1. cubic AgZn4Zr in F-43m, no. 216: DFT-HSE06 lowest ω_opt(Γ) (< 0 if imaginary) 72.61 cm-1
2. orthorhombic Ca2Cl5Rb in Immm, no. 71, shear strain of +2.4% between the [010] and [100] directions: DFT (LDA) lowest ω_opt(Γ) (< 0 if imaginary) 52.35 cm-1
3. Lu2Zn2AsSbO2 in P4mm: DFT-r2SCAN lowest ω_opt(Γ) (< 0 if imaginary) 38.27 cm-1, κl,avg (300 K) 3.007 W/mK, κ_lat ⊥ c at room temperature 3.801 W/mK, mean phonon thermal conductivity κph at room temperature, excluding phonon-isotope scattering 3.017 W/mK
4. trigonal I2Sn in P3m1, no. 156, shear strain of +3.38% between the [0001] and [1-100] directions: rVV10 lowest ω_opt(Γ) (< 0 if imaginary) 13.84 cm-1
5. tetragonal Ge3RhY in I4mm, no. 107: DFT-PBEsol lowest ω_opt(Γ) (< 0 if imaginary) 93.63 cm-1
6. rhombohedral MgTe in R3m, no. 160: DFT-PBEsol lowest ω_opt(Γ) (< 0 if imaginary) 33.17 cm-1, κl,avg (300 K) 7.744 W/mK, κ_lat ⊥ c at room temperature 7.764 W/mK, κph ∥ c at room temperature 7.703 W/mK, mean phonon thermal conductivity κph at room temperature, excluding phonon-isotope scattering 7.948 W/mK
7. cubic N2PTl in Fd-3m, no. 227, constrained to the CsPN2 lattice: rVV10 lowest ω_opt(Γ) (< 0 if imaginary) -193.8 cm-1
8. TaAl2 in Cmmm: DFT-HSE06 lowest ω_opt(Γ) (< 0 if imaginary) 129.9 cm-1
9. rhombohedral Cd4MgSe3Te2 in R3m, no. 160: PET-MAD-S 1.6 (machine-learned potential) lowest ω_opt(Γ) (< 0 if imaginary) 22.85 cm-1, κl,avg (300 K) 4.408 W/mK, κ_lat ⊥ c at room temperature 4.722 W/mK, mean phonon thermal conductivity κph at room temperature, excluding phonon-isotope scattering 4.515 W/mK
10. tetragonal LaNiTi2 in P4/mmm, no. 123: DFT-PBEsol lowest ω_opt(Γ) (< 0 if imaginary) 87.99 cm-1
11. tetragonal NbTa7 in P4/mmm, no. 123: DFT-r2SCAN lowest ω_opt(Γ) (< 0 if imaginary) 93.09 cm-1
12. Mg3Zn2Te5 in I-4m2, +2.25% uniaxial strain along [001], other dimensions held: DFT-r2SCAN lowest ω_opt(Γ) (< 0 if imaginary) 35.52 cm-1, average high-frequency dielectric constant 5.977, zero-frequency electronic refractive index (directional average) 2.445, optical anisotropy Δn (ne − no) -0.025